According to HSE, K₂MgZrMo₄O₁₆ in #12 has a calculated band gap with spin-orbit coupling of 4.63 eV.
According to r²SCAN, NbWMo in #12 has a mean Bader charge (Nb) of 0.63 e, a mean Bader charge (W) of -0.46 e and a mean Bader charge (Mo) of -0.17 e.
At the r²SCAN level, Ca4RuIr2 in C2/m shows an absorption of a small sphere in water (400 to 700 nm) of 9.6 μm²/μm³ and an absorption of a small sphere in water (700 to 1350 nm) of 4.5 μm²/μm³.
At the r²SCAN level, Pd₄Pt₂Ag in #166 shows a unscreened plasma energy of free electrons of 6.34 eV, a least unscreened plasma energy over polarisations of 5.14 eV, a plasmonic quality −ε1/ε2 at 633 nm of 0.89, a sunlight absorbed by an opaque piece of 25 %, a daylight through a 10 nm film of 23 % and a width of hyperbolic range of 0.00 eV.
According to r²SCAN, Ti₃FeIr₂ in #123 has a nearest neighbours (Ti–Fe) of 2.58 Å and a nearest neighbours (Ti–Ir) of 2.68 Å.
At the HSE level, NaLiZn2F8 in C2/m shows a sizes of the largest moments within atomic spheres (Zn) of 0.31 μB and a sizes of the largest moments within atomic spheres (F) of 0.18 μB.
According to r2SCAN+rVV10 shifted to the HSE06 gap, C₁₂H₇FeNO₃S₃ in #4 has a refractive index at long wavelengths of 2.16, an electronic permittivity of 4.65, a birefringence at long wavelengths of 0.733, a birefringence at 589 nm of 2.140, an onset of direct absorption at 1 per μm of 1.58 eV and a calculated onset above band gap of 0.09 eV.
At the r²SCAN level, palladium monotelluride (PdTe) in #160 shows a mean Bader basin volume (Pd) of 18.5 Å³ and a mean Bader basin volume (Te) of 27.0 Å³.
According to r2SCAN + SOC, NaCr(CO₃)₂ in #148 has an orbital moments (spins along c, Cr) of -0.026 μB and an orbital moments (spins along a, Cr) of -0.026 μB.
At the r²SCAN level, ZrFeCoGe₂ in #119 shows a quadrupole coupling size (Ge) of 25.1 MHz and a highest NQR line (Ge) of 4.17 MHz.
At the r²SCAN level, LaCo₃Si₇ in #167 shows a volume of 13.9 Å³/atom.
According to r2SCAN+rVV10, C4H5O3F3 in P-1 has an elastic constant (C45) of -1.6 GPa, an elastic constant (C46) of -0.4 GPa and an elastic constant (C56) of 1.5 GPa.
At the r2SCAN+U level, strontium manganese trioxide (SrMnO₃) in #12 shows an electron effective mass of 3.10 m_e.
According to r²SCAN, Hf3WFe8 in R3m has a formation energy of -0.12 eV/atom.
At the r²SCAN level, RhPtZn₄ in #12 shows a mean Bader basin volume (Rh) of 17.0 Å³, a mean Bader basin volume (Pt) of 19.6 Å³ and a mean Bader basin volume (Zn) of 11.6 Å³.
At the r2SCAN+rVV10 level, C₃H₃CsN₂O₃S in #14 shows a mean Bader basin volume (Cs) of 35.6 Å³, a mean Bader basin volume (C) of 10.4 Å³, a mean Bader basin volume (O) of 18.0 Å³, a mean Bader basin volume (N) of 14.2 Å³, a mean Bader basin volume (H) of 4.4 Å³ and a mean Bader basin volume (S) of 5.1 Å³.